Task: estimate the r2SCAN result for Ni2RuRh in Cm.
Answer: magnetic moment 0.00 μB/atom

Q: What does r2SCAN give for rhombohedral Sr4Ag2In intermetallic in R-3m, No. 166?
A: The interband ε2 (3 eV) is 4.9 and the interband ε2 (5 eV) is 3.1.

Task: estimate the r2SCAN+rVV10 result for monoclinic Cs3Ce2AgSe6 (cesium cerium silver selenide) in C2/m, No. 12.
Answer: electrons per atom (filled shells, Cs 5p) 6.0, band centre from the valence band top (filled shells, Cs 5p) -8.47 eV, electrons per atom (filled shells, Ag 4d) 9.9, band centre from the valence band top (filled shells, Ag 4d) -2.69 eV, electrons per atom (filled shells, Ce 5d) 2.1 and electrons per atom (filled shells, Ce 4f) 1.0

Q: What does HSE06 give for trigonal Ag2Cr2TiSe6 (silver chromium titanium selenide) in P-31m, No. 162?
A: The theoretical band gap is 0.97 eV.